DFT results

Measurements on InP (F-43m) find a surface energy of 0.86 J/m² ((110) face, fracture surface energy). HSE12s predicts that a (1 0 0) slab of tetragonal InP (P4₂/mnm, No. 136) (7.2 Å thick film) (remark: doubtful: it includes the strain energy of another functional's geometry) has a surface energy of 0.5 J/m².
MS-B86bl gives tetragonal Mg₆SrGe₂ (P4/mmm, No. 123) a density of states within about 0.4 eV of the Fermi level of 0.328 states/eV per atom.
hybrid DFT (HSE06) gives a (1 0 0) slab of tetragonal Ga₅HfMg₂ (I4/mmm, No. 139) (10.0 Å thick film) a work function of 4.0 eV.
hybrid DFT (HSE06) predicts that rhombohedral Ni₃C (R3̄c, No. 167) has a theoretical band gap of 0.0 eV.
WC gives a neutral Ga(Ir) center in orthorhombic Al₂GaCuIr₂Ti₃ (Amm2, No. 38) (27-atom host supercell, chemical potentials taken from the elemental phases) (remark: doubtful: it includes the strain energy of another functional's geometry) a formation energy of 1.4 eV.
DD-RSH-CAM+SOC predicts that a neutral Sn(Mg) center (4-fold site) in monoclinic ordered Mg₂Sn₀.₅Si₀.₅O₄ (C2/m, No. 12) (periodic cell with 28 atoms) has a theoretical widest gap near the Fermi level of 4.285 eV and a theoretical gap between filled and empty levels of 4.285 eV.
hybrid DFT (HSE06) gives a neutral V(Sc) center (site 3 of 3) in monoclinic Al₄Sc₃YN₈ (Cm, No. 8) (64-atom host supercell, chemical potentials taken from the elemental phases) (remark: doubtful: it includes the strain energy of another functional's geometry) a formation energy of 10.6 eV.
DFT-PBEsol gives a (1 1 0) slab of tetragonal MnWTa₂ (P4/mmm, No. 123) (6.6 Å thick film) a net magnetic moment of 0.2 μB per atom.
DFT-PBEsol gives a Hf(Zr) center in cubic Mo₄ZrY (F4̄3m, No. 216) (on 1 of 4 sublattice sites) a density of states within about 0.4 eV of the Fermi level of 0.869 states/eV per atom.
DFT-PBEsol predicts that monoclinic ordered ZrPtSn₀.₂₅Ge₀.₂₅Si₀.₅ (Pm, No. 6) has a hole mass (harmonic mean over directions) of 0.491 m_e, a shear modulus (Hill average) of 66.95 GPa, a Young's modulus (Hill average) of 176.2 GPa, a highest zone-centre vibration of the computed cell of 300.2 cm⁻¹, an energy of mixing from Zr2Pt2GeSi and Zr2Pt2SnSi in the R3m structure of 5.120 meV/atom and a Poisson's ratio (Hill average) of 0.316.
HISS predicts that an isolated sheet of monoclinic Sb₆S₂Se₂Te₅ (C2/m, No. 12) (2-layer slab) (remark: doubtful: this k-mesh is coarse for a metal) has an electron affinity of 4.4 eV.
DFT (r2SCAN) gives triclinic PtCo₅MoNb (P1, No. 1) (remark: doubtful) a volume of 12 Å³ per atom.
DFT-PBEsol gives triclinic Ag₂Ni₃Rh (P1, No. 1) (remark: doubtful: the cells may differ in a second way, such as a distortion that only some of them made, so their differences needn't come from the stated change) a density of states within about 0.4 eV of the Fermi level of 1.322 states/eV per atom, a spin polarisation near the Fermi level of -37.89 % and a largest spin moment on one atom of 0.555 μB.
N12 predicts that a Br(Cl) center (site 2 of 2) in triclinic HgTi₂Cl₄ (P1̄, No. 2) (on 1 of 16 sublattice sites) has a theoretical widest gap near the Fermi level of 0.218 eV and a theoretical gap between filled and empty levels of 0.218 eV.
hybrid DFT (HSE06) predicts that Pt2AgB (P21/m) (remark: doubtful: it includes the strain energy of another functional's geometry) has a formation energy of -0.3 eV per atom.
MACE-MPA-0 (machine-learned potential) gives tetragonal In₄CuAu (P4/mmm, No. 123) a lowest optical phonon at the zone centre (negative if imaginary) of 57.56 cm⁻¹.
DFT (r2SCAN) gives a Sb(Sn) center in rhombohedral SnSrK₂Br₆ (R3, No. 146) (on 1 of 4 sublattice sites) a net spin moment of the cell of 1 μB and a largest spin moment on one atom of 0.465 μB.
DFT (r2SCAN) gives an Ag(Mg) center in orthorhombic SnAu₃La₃Mg₂ (Amm2, No. 38) (on 1 of 8 sublattice sites) a substitution energy of 0.4 eV.
DFT (r2SCAN) gives a neutral Hf(Ag) center in tetragonal AgRh₂Hf (P4/mmm, No. 123) (periodic cell with 32 atoms) a mean outward shift of the defect site's first shell of neighbours of 0.018 Å and a largest shift of a host atom of 0.136 Å.
DFT (r2SCAN) gives trigonal MoTa₃C₂ (P3m1, No. 156) a density of states within about 0.4 eV of the Fermi level of 0.323 states/eV per atom.
PBEsol+U predicts that orthorhombic NiUO₄ (Imma, No. 74) has a largest spin moment on one atom of 1.787 μB.
DFT-PBEsol predicts that Si substituting for Ge in La3GeS2 (P-3m1) (1 in 4) has a density of states within about 0.4 eV of the Fermi level of 0.566 states/eV per atom.
DFT (r2SCAN) gives a Sn(Mn) center (next to 6 Te and 1 Ti) in rhombohedral CrTiMn₂Te₆ (R3, No. 146) (on 1 of 8 sublattice sites) a density of states within about 0.4 eV of the Fermi level of 0.455 states/eV per atom, a spin polarisation near the Fermi level of 7.56 %, a net spin moment of the cell of 7.227 μB and a largest spin moment on one atom of 4.313 μB.
MACE-MPA-0 (machine-learned potential) predicts that a neutral Y interstitial in Y3O (P6322) (24-atom cell, Y-rich) has a formation energy of 3.4 eV.
HSEsol gives a (1 0 0) slab of orthorhombic AlGa₂Sb₃ (Cmc2₁, No. 36) (13.0 Å thick film) an ionization potential of 5.1 eV.
DFT (r2SCAN) predicts that tetragonal Al₅CuIr₄ (P4/mmm, No. 123) has a density of states within about 0.2 eV of the Fermi level of 0.183 states/eV per atom.
DFT (r2SCAN) predicts that orthorhombic Hf₂Sc₅LuN₈ (Immm, No. 71) has a mean distance from Lu to its 6 nearest neighbours of 2.319 Å.
evGW0@r2SCAN gives trigonal ZnCaO₂ (P3₁21, No. 152) a theoretical widest gap near the Fermi level of 4.471 eV and a theoretical gap between filled and empty levels of 4.471 eV.
DFT (r2SCAN) predicts that the (101) surface of VSn2 (I4/mcm) (8.3 Å film) has a work function of 4.4 eV.
hybrid DFT (HSE06) predicts that a (0 1 0) slab of monoclinic InBi₂O₄F (C2/m, No. 12) (8.5 Å thick film) has an ionization potential of 6.3 eV.
DFT (r2SCAN) gives a neutral Hf(Pd) center (site 2 of 5) in tetragonal Pd₁₄MnHf (P4/mmm, No. 123) (32-atom host supercell, chemical potentials taken from the elemental phases) (remark: doubtful: it includes the strain energy of another functional's geometry) a formation energy of -3.0 eV.
hybrid DFT (HSE06) gives a (1 0 0) slab of orthorhombic Bi₂Ca₃NaH (Immm, No. 71) (6.9 Å thick film) a theoretical band gap of 0.0 eV.